Simulation summary

Al2 Ga3 In1 P6 in C2, (100) surface plane, 5.9 Å film; DFT (r2SCAN); surface energy γ 1.00 J/m2
Ba3 P4 Zn2 in C2/m; N12; computed energy gap 0.00 eV
mercury(II) selenide in Cmc21; r2SCAN+SOC; computed energy gap 0.00 eV; vs expt.: HgSe (F-43m): band gap = 0.0 eV (zero-gap material)
Mo1 Se8 Ta1 W2 in Cm, neutral W vacancy (VW) (site 2 of 2), 24-atom cell; HSE06+D3(BJ); DOS near EF (about ±0.4 eV) 0.157 states/eV per atom
Ga2 Ir1 Sc1 in P21/m; DFT (r2SCAN); lattice parameter a 4.193 Å; b-axis length 6.611 Å; cell parameter along the c axis 5.244 Å; density ρ 9.357 g cm⁻³; mean nearest-neighbour (NN) spacing 2.592 Å; conventional unit cell angle β 113.2 deg
RuNi4Al5 in P4/m; hybrid DFT (HSE06); DOS near EF (about ±0.2 eV) 0.316 states/eV per atom
Ge1 Mo1 Zr1 in Pnma, (010) surface plane, 7.1 Å film; DFT (PBEsol); surface energy γ 2.47 J/m2
Al1 As2 Ga2 In1 Sb2 in Cm; PET-OMat-S (machine-learned potential); volume per atom 28.3 A^3/atom
La4 O1 Zn2 in I4/mmm, (001) surface plane, 7.3 Å film; GAM (remark: doubtful: it includes the strain energy of another functional's geometry); surface energy γ 0.52 J/m2
In1 P1 Rb1 in C2/m, (010) surface plane, 8.3 Å film; optPBE-vdW; ionization energy 2.82 eV
Au1 Mg2 Rh1 in P4/mmm, Zn on the Au site (ZnAu), 1 in 8; hybrid DFT (HSE06); DOS near EF (about ±0.4 eV) 0.243 states/eV per atom
Mn2 Os2 Ta1 V3 in I4mm; MS-PBEl; DOS near EF (about ±0.4 eV) 0.841 states/eV per atom
Po1 Zr1 in P63/mmc, (10-10) surface plane, 16.3 Å film; DFT (r2SCAN); DOS near EF (about ±0.2 eV) 0.601 states/eV per atom
Cu1 La2 Si2 Zn1 in P-6m2, neutral Si-on-Cu antisite (SiCu), 24-atom cell, from the pure elements; TM (remark: doubtful: it includes the strain energy of another functional's geometry); E_f -1.37 eV
Cd3 S2 Te2 Zn1 in Pm, neutral Zn vacancy (VZn), 32-atom cell, from the pure elements; MACE-MPA-0+D3(BJ) (machine-learned potential); E_f 1.96 eV
Ir1 La2 Mg4 Rh1 in Amm2, (010) surface plane, 8.3 Å film; DFT (PBEsol); surface energy γ 1.03 J/m2